DFT results

r²SCAN predicts that Mg substituting for Tl in HgTl2SnI4 (C2/m) (8.33% Mg) has a lattice constant a of 14.21 Å, a lattice constant b of 4.787 Å, a lattice constant c of 9.964 Å, a mean distance from the doped site to its 8 nearest neighbours of 3.455 Å and a change in volume per atom of -0.761 %.

OFR2 predicts that V_{Pb}[0] (site 1 of 3) in orthorhombic Pb₅Sn₃Te₈ (Cmmm) (vs. pure elements, 32 atoms/cell) (remark: doubtful: it includes the strain energy of another functional's geometry) has a formation energy of 2.04 eV.

PBEsol+DMFT gives orthorhombic AgCuSbS₄ (Imma) a largest lasting moment of a d shell in the paramagnet of 0.071 μB and a largest instantaneous moment of a d shell of 0.502 μB.

PBEsol predicts that v_{Nb}[0] (site 2 of 2) in orthorhombic Nb₂WVS₈ (Pmm2) (vs. pure elements, 24 atoms/cell) (remark: doubtful: it includes the strain energy of another functional's geometry) has a formation energy of 5.22 eV.

r2SCAN+rVV10 predicts that Au_{Cu} in tetragonal NiCu₂Al₃ (P4/mmm) (1 out of 8) has a substitution energy of 0.07 eV.

HSE06 gives V_{Ba}[0] (site 2 of 2) in hexagonal BaSb (P6̄2m) (supercell of 36 atoms) (remark: doubtful) a net spin moment of the cell of 2 μB.

r²SCAN gives a neutral O interstitial in In6ReO12 (R-3) (38-atom cell) (remark: doubtful) a largest spin moment on one atom of 0.000 μB.

HSEsol predicts that a (110) surface slab of ThAu₂In (thickness ~12 Å, Pd replacing the outermost Au atoms) has a calculated band gap of 0.00 eV.

r²SCAN predicts that Ag_{Sb} in famatinite Cu₃SbS₄ (1 out of 4) has a lattice constant a of 5.355 Å, a lattice constant c of 10.69 Å, a mean distance from the doped site to its 4 nearest neighbours of 2.443 Å and a change in volume per atom of -1.063 %.

SevenNet-l3i5 (machine-learned potential) gives rhombohedral TiV₂NiSi₂ (R3̄m) an elastic constant C11 of 101.5 GPa, an elastic constant C12 of 138.0 GPa, an elastic constant C13 of 110.7 GPa, an elastic constant C33 of 182.6 GPa and an elastic constant C44 of 79.31 GPa.

AM05 predicts that tetragonal HgZn₂SSe₂ (I4̄m2) has a volume of 23.9 Å³/atom.

PBEsol predicts that the (112̄0) surface plane of rhombohedral CoNiCu₂ (R3m) (slab thickness = 3.7 Å) has a mean distance to the nearest neighbour of 2.354 Å, a distance between the film's outermost nuclei of 2.437 Å and a shortest distance between two atoms of 2.153 Å.